| Crystal | Space group | Theory | Remark | Heat of formation [eV atom⁻¹] |
|---|---|---|---|---|
| RuFeCTe | Pmn2₁ | GGA-PBE | doubtful: it includes the strain energy of another functional's geometry | 0.28 |